Au2GeSrTe4 (I222, #23) was studied in r²SCAN (remark: doubtful: it relaxed to a cell whose proportions differ from the given one's by over 8%), where its calculated E_g^dir equals 0.113 eV. Within r²SCAN, Hf2MgNi9 (P4/mmm, #123) (+2.4% biaxial strain in the (001) plane) is found to have a volume of 12.5 Å^3/atom. Within GGA-PBEsol, Zn2SSe (Cmc21) is found to have a volume of 20.8 Å^3/atom. Within DD-r2SCANH, NaAu3ZrTe4 (P-42m) (-1.2% biaxial strain in the (100) plane) is found to have a calculated band gap of 1.39 eV. FeGa5Lu (P4/mmm, #123) was studied in GGA-PBEsol (remark: without LO-TO splitting), where its top zone-centre optical mode equals 284 cm⁻¹. Within GGA-PBEsol, AgCoRu5 (R3m, #160) is found to have a formation enthalpy of 0.24 eV atom⁻¹. Au9CuAg2 (Cmmm) (at 8 GPa) was studied in EAM (force field), where its volume equals 15.8 Å^3/atom. Within GGA-PBEsol, W2CoNiAl4 (P4mm) is found to have a volume of 13.3 Å^3/atom. Within LAK, magnesium gallate (Cmce, #64) (remark: doubtful: it includes the strain energy of another functional's geometry) is found to have a formation enthalpy of -2.40 eV atom⁻¹. Ag2O2Sr (P-3m1, #164) was studied in GGA-PBEsol, where its elastic stiffness coefficient c33 equals 118.0 GPa, its elastic stiffness coefficient c44 equals 36.85 GPa, its polycrystalline Poisson's ratio ν (Hill average) equals 0.365, its longitudinal sound velocity v_l (polycrystalline) equals 4.356 km/s, its polycrystalline transverse sound velocity equals 2.007 km/s and its Debye characteristic temperature from elastic data equals 270.4 K. Within LDA, HfPtS3Te (P3m1) is found to have an optical reflectivity at a wavelength of 589 nm of 39.49 %, a real refractive index (589 nm) of 3.638, an extinction coefficient at 589 nm of 1.594, a real refractive index (193 nm) of 1.926 and an extinction coefficient at 193 nm of 2.028. Within r²SCAN, BiCdPSr2 (P4/mmm, #123) is found to have a volume of 33.4 Å^3/atom. C8H8Br4 (P21/c) (at 2 GPa) was studied in HSE06+D3(BJ) (remark: doubtful), where its electron effective mass m* equals 1.86 m_e. Within SevenNet-0 (machine-learned potential), Sr6CSeCl6 (P4/mmm) is found to have an elastic stiffness coefficient c44 of 10.29 GPa, a polycrystalline Poisson's ratio ν (Hill average) of 0.292, a longitudinal sound velocity v_l (polycrystalline) of 4.333 km/s, a polycrystalline transverse sound velocity of 2.350 km/s and a Debye characteristic temperature from elastic data of 250.8 K. Sb2SeTe2 (R3m, #160) was studied in r2SCAN+rVV10, where its lattice constant a equals 4.207 angstrom, its c-axis length equals 60.54 angstrom, its crystallographic density D_x equals 6.204 g/cm^3 and its average nearest-neighbor distance equals 2.973 angstrom. Within MACE-MPA-0 (machine-learned potential), Cd4Ge2La2Rh (I4/mmm, #139) is found to have a bulk elastic modulus of 52 GPa. Within r2SCAN+D4, C14H8S6 (P21/c) (at 3 GPa) is found to have a hole effective mass (harmonic mean over directions) of 1.758 m_e. Within SCAN+rVV10, Ge5NiPt4Ti5 (R3m, #160) (remark: doubtful: it includes the strain energy of another functional's geometry) is found to have a formation enthalpy of -1.10 eV atom⁻¹. Within HSE06+D3(BJ), MoS8TaVZr (Pmm2, #25) is found to have a formation enthalpy of -1.23 eV atom⁻¹. Ga2InSe2Te (P3m1, #156) (-2% biaxial strain in the (0001) plane) was studied in PET-OMAD-S+D3(BJ) (machine-learned potential), where its volume equals 25.3 Å^3/atom. CsCl-type CaHg (Pm-3m, #221) was studied in GGA-PBEsol, where its electronic density of states near the Fermi level (within about 0.2 eV) equals 0.557 states/eV per atom, its mean Fermi velocity ⟨v_F⟩ equals 7.881 10⁵ m/s, its G_VRH equals 23.38 GPa, its Young's modulus E in the Hill approximation equals 59.31 GPa, its elastic stiffness coefficient c11 equals 62.62 GPa and its elastic stiffness coefficient c12 equals 32.64 GPa. N2WZr (P-6, #174) (-3% biaxial strain in the (0001) plane, other dimensions held) was studied in MACE-MPA-0 (machine-learned potential), where its energy difference ΔE with respect to the unstrained lattice equals 41.95 meV/atom and its mean biaxial stress (tension positive) equals -22.67 GPa. Within r²SCAN, Co4Ga3Mg (P4/mmm, #123) is found to have a volume of 11.8 Å^3/atom. BaO6RhS (P312, #149) was studied in AM05, where its electronic density of states near the Fermi level (within about 0.2 eV) equals 0.680 states/eV per atom and its highest spin magnetic moment among all atomic sites equals 0.001 Bohr magnetons. Hf3NbN (Pm-3m) was studied in RPA@r2SCAN, where its formation enthalpy equals -0.70 eV atom⁻¹. Within SevenNet-0 (machine-learned potential), Hf3CoNi2Si3 (P3m1) (+1.5% uniaxial strain along [0001]) is found to have an energy difference ΔE with respect to the unstrained lattice of 0.806 meV/atom and a uniaxial stress (tension positive) of 1.070 GPa. Measurements on HfNiSn (F-43m) find a shear modulus of 65.9 GPa (half-Heusler, isotropic polycrystal, printed as c44, RUS) and a Young's modulus of 161.1 GPa (half-Heusler, polycrystal, hot-pressed, RUS). MgAgAs-type hafnium nickel tin was studied in BLYP, where its G_VRH equals 73.24 GPa, its Young's modulus E in the Hill approximation equals 183.9 GPa, its elastic stiffness coefficient c11 equals 225.8 GPa, its elastic stiffness coefficient c12 equals 74.96 GPa and its elastic stiffness coefficient c44 equals 71.82 GPa. Ga6As3P2Sb (Cm) (+3% uniaxial strain along [001]) was studied in LDA, where its optical reflectivity at a wavelength of 589 nm equals 44.28 %, its real refractive index (193 nm) equals 0.968 and its extinction coefficient at 193 nm equals 2.436. Within HSE06, MgHgZn2Te4 (C2) is found to have a calculated band gap of 1.71 eV. Within MACE-MPA-0 (machine-learned potential), Cu4ScYZr6 (Amm2, #38) is found to have a relative energy vs. I4mm ordering of 0.527 meV/atom. Al3CoCuHf3Pd (P-6, #174) was studied in BEEF-vdW, where its electronic density of states near the Fermi level (within about 0.2 eV) equals 0.407 states/eV per atom. Within HSE06, AlBa3FO4 (I4/mcm, #140) is found to have a volume of 16.7 Å^3/atom.